Computed values

[r2SCAN] Ca5Ge3O11 [P-1], (01-1) surface: surface formation energy = 0.80 J/m^2
[r2SCAN] HfTiN [Cmmm], (201) surface: surface formation energy = 2.32 J/m^2
[r2SCAN] HfRe [Pm-3m], (100) surface: surface formation energy = 2.87 J/m^2
[r2SCAN] Y2CrSbO7 [Imma], (031) surface (remark: may be polar): surface formation energy = 1.38 J/m^2
[r²SCAN+rVV10] CsSn6Te8 [P-3], (12-30) surface (remark: perhaps lowered by a distortion): surface formation energy = 0.35 J/m^2
[r²SCAN+rVV10] Rb6AlSb3 [P21/m], (011) surface: surface formation energy = 0.33 J/m^2
[r2SCAN] fcc Zn, (211) surface: surface formation energy = 0.66 J/m^2 [experimental value: Zn (P63/mmc): mean surface energy = 0.83 J/m² (solid at melting point)]
[r2SCAN] Ba2GeTe4 [P21/m], (011) surface: surface formation energy = 0.22 J/m^2
[r2SCAN] V2CAs MAX phase, (10-10) surface: surface formation energy = 1.60 J/m^2
[r2SCAN] NaAu4Ga2 [P21/c], (010) surface: surface formation energy = 0.65 J/m^2
[r²SCAN+rVV10] Hg3CdTe4 [P-43m], (210) surface: surface formation energy = 0.29 J/m^2
[r2SCAN] NaSrHfSbO6 [F-43m], (311) surface: surface formation energy = 1.62 J/m^2
[r2SCAN] PbGa2O4 [Ama2], (111) surface: surface formation energy = 1.06 J/m^2
[r2SCAN] V6CoNi [Pm-3], (110) surface, without spin polarization: surface formation energy = 3.39 J/m^2
[r2SCAN] MnV2O5 [Cmcm], (023) surface: surface formation energy = 0.83 J/m^2
[r2SCAN] Ba3Ca2Si2N6 [C2/c], (11-2) surface: surface formation energy = 0.88 J/m^2
[r²SCAN+rVV10] TiTa6Mo5 [Cmmm], (110) surface: surface formation energy = 3.29 J/m^2
[r2SCAN] Ti5Ru3 [P4/mmm], (103) surface: surface formation energy = 2.64 J/m^2
[r2SCAN] ScCo2Si2 [I4/mmm], (103) surface, no spin: surface formation energy = 2.06 J/m^2
[r²SCAN+U] MgMnO3 ilmenite, (10-17) surface: surface formation energy = 1.38 J/m^2
[r2SCAN] Zr2Fe3Ge [P63/mmc], (11-21) surface: surface formation energy = 2.24 J/m^2
[r2SCAN] Mg5Pd2 [P63/mmc], (10-11) surface: surface formation energy = 1.01 J/m^2
[r2SCAN] Y3Zr2N4 [C2/m], (101) surface: surface formation energy = 1.43 J/m^2
[r²SCAN+rVV10] CuCd2InS4 [I-42m], (110) surface: surface formation energy = 0.62 J/m^2